[DFT-r2SCAN] MnP-type PtSi, Sc substitutional on Pt, on 1 of 16 sublattice sites: substitutional energy = 0.5 eV
[SevenNet-0 (machine-learned potential)] La2Pd3IrSn4 in C222, Ni substituting for Pd (4-fold site), 1 in 9: substitutional energy = 0.4 eV
[rev-vdW-DF2] LiCuIn2Se4 in I-42m, Ge substituting for In, 1 in 8 (remark: doubtful: it includes the strain energy of another functional's geometry): substitutional energy = 1.1 eV
[DFT-HSE06] Cd2ZnSeTe2 in P3m1, #156, I substitutional on Te (site 3 of 4), on 1 of 16 sublattice sites (remark: doubtful: it includes the strain energy of another functional's geometry): substitutional energy = 1.0 eV